According to r2SCAN meta-GGA, wurtzite CdS (P63mc) with Br on 1.39% of the S sites (2.8×10²⁰ cm⁻³) (periodic array of neutral dopants, at the undoped r2SCAN+rVV10 lattice, site symmetry 3m) (remark: not checked against measurements) has a mean nearest-neighbor distance of Br of 2.844 Å, a shortest nearest-neighbor distance of Br of 2.837 Å, a longest nearest-neighbor distance of Br of 2.864 Å, a displacement of Br from the lattice site of 0.01 Å and a mean nearest-neighbor distance of the replaced atom in the undoped host of 2.534 Å.